Calculated properties

With r2SCAN+U, we obtain for GeVF5 (C2/c, #15) (remark: the magnetic order is undecided) a net spin moment of 0.3 μB per atom.
With r²SCAN, we obtain for Ca2YP (Pnma) (no spin) an E_form of -0.7 eV per atom.
With r2SCAN+rVV10, we obtain for SnS3 (P1, #1) a crystal density of 3.69 g/cc, a ΔE vs. competing phases of 14 meV/atom and an E_coh of 3.55 eV per atom.
With r²SCAN, we obtain for a Hf2Si(211) slab (I4/mcm, #140) a specific surface energy of 2.3 J/m².